Simulation summary

Compound & Symmetry & System & Functional & Remark & Result \\
\hline
hexagonal Al1 Au1 Sc1 & P6̄2c & -1.6% equibiaxial strain in (101̄0) & PBEsol & doubtful: the k-mesh, or the interpolation on it, may be too coarse & energy relative to the unstrained cell 5.651 meV/atom \\
monoclinic Cu2 Ir1 Ni4 & C2/m & - & HSE06 & - & elastic Debye temperature 410.9 K \\
orthorhombic Cu1 Ni3 Rh6 Ru6 & Fmm2 & - & SevenNet-l3i5 (machine-learned potential) & - & volume 13.4 Å³/atom \\
SnTe2 & Fd-3m & - & SevenNet-l3i5 (machine-learned potential) & - & volume 35.5 Å³/atom \\
tetragonal C1 Fe2 Sn1 W1 & P4/mmm & -2% equibiaxial strain in (001) & PBEsol & - & lattice constant a 3.850 Å; lattice constant c 4.133 Å; density 11.56 g/cm³; mean distance to the nearest neighbour 2.113 Å; shortest distance from C to its first shell of neighbours 1.925 Å; longest distance from C to its first shell of neighbours 2.067 Å \\
Li3AcAs2 & P-3m1 & - & SevenNet-l3i5 (machine-learned potential) & - & shear modulus (Hill average) 20.57 GPa; Young's modulus (Hill average) 53.33 GPa; elastic constant C11 80.95 GPa; elastic constant C12 20.54 GPa; elastic constant C13 26.87 GPa; elastic constant C33 83.06 GPa \\
Sc2TiVO6 & R3 & - & HLE16 & not the ground state & net magnetic moment 0.30 μB/atom \\
monoclinic Re1 S1 Te1 & Cm & - & r2SCAN+rVV10 & - & mean distance from the Re site to its 6 nearest neighbours 2.558 Å \\